Calculated properties

Ge2Si [Imma]; r2SCAN; a: 3.951 Å; b-axis lattice constant: 11.86 Å; cell parameter along the c axis: 5.591 Å; D_calc: 4.396 g/cm³; nearest-neighbor distance averaged over all atoms: 2.395 Å; average distance d_avg from Ge to the 4 nearest atoms: 2.436 Å
Ba2CuAu [P6_3/mmc], +0.75% uniaxial strain along [1-100]; r2SCAN; a: 4.641 Å; cell parameter along the c axis: 16.57 Å; D_calc: 5.781 g/cm³; nearest-neighbor distance averaged over all atoms: 3.016 Å; minimum first-shell distance around Au: 2.669 Å; longest center-to-vertex distance in the Au coordination polyhedron: 2.680 Å